Calculated properties

Formula; Symmetry; Theory; Surface energy [J/m2]
CuNbS3(102); Pnma; r2SCAN; 0.30
Bi3Mn2S7SbSe(102); P21/m; r2SCAN+rVV10; 0.51